r²SCAN+rVV10 gives the reaction Si-H + HBr → Si-Br + H2 of one molecule with one Si-H bond in hydrogenated amorphous silicon, with 10% H (modelled as H12Si108) (at one 1.5 Å bond picked for a low product, with the attacked Si bonded to 1 H and 3 Si, and the leaving H to 1 Si, at the transition state) (remark: a learned potential made the glass) a net Bader charge of the silicon atom under attack of 0.11 e, a Bader charge on the leaving H atom of -0.30 e, a net atomic charge of the molecule's Br from Bader analysis of -0.58 e and a Bader charge on the transferred H atom of 0.16 e.